Simulation summary

crystal & space group & system & method & remark & result \\
\hline
monoclinic In2MoO4(TeO3)2 & P2_1/c & Te-on-In antisite defect, lattice site 4e (0.18, 0.74, 0.13), growth environment where the defect forms most readily & r2SCAN+rVV10 with HSE06 band edges & further charges may be stable & midgap formation energy 0.59 eV \\
tetragonal MnGaAl(100) slab & P4_2/mmc & terminated by Mn2GaAl over GaAl & r2SCAN & - & E_vac − EF 4.46 eV \\
monoclinic K2NaTlO3(100) slab & P2_1/c & terminated by K over Na, from the bulk band edges & r2SCAN & - & electron affinity (EA) 1.70 eV \\
monoclinic Au3F8(100) slab & P2_1/c & terminated by F over F, F and Au & r2SCAN+rVV10 & - & outward relaxation of surface F atoms relative to the slab center -0.03 angstrom \\
monoclinic ordered In0.125Ga0.875N & Cm & neutral N monovacancy, Wyckoff position 4b (0.02, 0.26, 0.18), in the N-rich limit & r2SCAN & - & ΔEf 2.63 eV \\
In4As3P & P-43m & (110) surface, ending in In2AsP over In2As2, from the bulk band edges & HSE06 & - & VBM depth below vacuum 5.30 eV \\
zinc-blende InP & F-43m & Zn on In's site next to Zn on In's site & HSE06 & the host may rearrange around Zn_In–Zn_In(0) & (0/2−) CTL above the VBM 0.24 eV; (0/2−) CTL below the CBM 1.11 eV \\
MgSiAsP & Cc & Si vacancy, in the growth that favours it most & r2SCAN with HSE06 band edges & further charges may be stable & charge-state -3 formation energy (EF at the VB maximum) 8.09 eV; charge-state -4 formation energy (EF at the VB maximum) 10.15 eV \\
C14 Laves phase TbTc2(0001) slab & - & terminated by Tc over Tb & r2SCAN & - & E_vac − EF 3.16 eV \\
La3AgZn2 & P4/mmm & (001) surface, ending in Ag over La & r2SCAN & - & E_vac − EF 4.04 eV \\
monoclinic SrSnV2O8 & C2/c & substitutional Al on the Sn site & r2SCAN with HSE06 band edges & - & unpaired-electron count n_unp at a net charge of +1 0.00; unpaired-electron count n_unp at a net charge of 0 1; unpaired-electron count n_unp at a net charge of -1 0.00 \\
HgZnS2 & Cm & interstitial H & r2SCAN with HSE06 band edges & - & (+/0) CTL above the VBM 1.51 eV; (+/0) CTL below the CBM 0.01 eV \\
m-ZrO2 & - & defect pair of substitutional Sr on the Zr site and substitutional Nb on the Zr site & HSE06 & - & association energy (Fermi energy at mid-gap, energy released on pairing) 0.58 eV; association energy (Fermi energy at the conduction band edge, energy released on pairing) -0.25 eV \\
monoclinic ZrSe3 & P2_1/m & neutral Zr monovacancy, Zr-rich growth conditions & r2SCAN+rVV10 & - & ΔEf 7.09 eV \\
monoclinic Sb3AsSe6 & P2_1/m & Sb monovacancy, Wyckoff position 2e at (0.43, 0.25, 0.86) & HSE06 & further charges may be stable & (+/3−) CTL above the VBM 0.08 eV; (+/3−) CTL below the CBM 0.31 eV \\
monoclinic Rb2Mn3O4(010) slab & C2/c & terminated by 2 Rb (out of Rb2Mn2O2) over 2 O, Mn2O2 (out of Rb2Mn2O2) and Mn, from the bulk band edges & HSE06 & The ionisation energy lies outside the usual range, so it may be wrong & VBM depth below vacuum 1.86 eV \\
tetragonal CoNi5(100) slab & P4/mmm & terminated by half a plane of CoNi2 over 3 Ni & r2SCAN & - & direction-averaged surface stress (tensile positive) 2.1 N/m \\
CdCl2-type NiCl2 & - & V_Ni migration, ion charge: 2, path: the easiest & HSE06 on a learned potential's paths & - & migration energy 0.97 eV \\
monoclinic HfO2 & P2_1/c & defect pair of a Hf monovacancy and substitutional Ti on the Hf site & HSE06 & the host may rearrange around Ti_Hf–v_Hf(-1); Ti_Hf–v_Hf can rearrange into a lower defect & μ_spin(q = -1) 1 μ_B \\
orthorhombic Li3BS3 & Pnma & substitutional Be on the B site & r2SCAN with HSE06 band edges & - & (0/−) CTL above the VBM 1.35 eV; (0/−) CTL below the CBM 2.79 eV \\
BaSnS2 & P21/c & (001) surface, ending in S over Sn & r2SCAN+rVV10 & - & outward relaxation of surface S atoms relative to the slab center -0.35 angstrom \\
AgHg2BS4 & Pmn21 & (010) surface, ending in S over Ag, from the bulk band edges & r2SCAN & - & electron affinity (EA) 5.28 eV \\
ordered zinc-blende In0.5Ga0.5As & - & migration of the Mg interstitial, q = +2 & HSE06 & - & (0 0 1) in-plane migration barrier 0.88 eV \\
rhombohedral B2S3 & R-3c & - & r2SCAN+rVV10 & - & minimum boron–sulfur bond distance d_min 1.82 angstrom \\